With HSE06 hybrid DFT, we obtain for orthorhombic InPd2 (Pnma, no. 62) (r2SCAN structure, axes b < a < c) an average carrier speed at the Fermi level of 8.68 ×10⁵ m/s.
Calculations on an In atom (bonded to 6 O at 2.03 to 2.31 Å) in amorphous In-Ga oxide (In:Ga = 1:1) (defect-free, quenched sample 3) with HSE06 on r2SCAN geometries (remark: such values missed their lab check, which had only other elements; a learned potential made the glass) yield a ¹¹⁵In quadrupolar coupling constant C_Q of -247 MHz.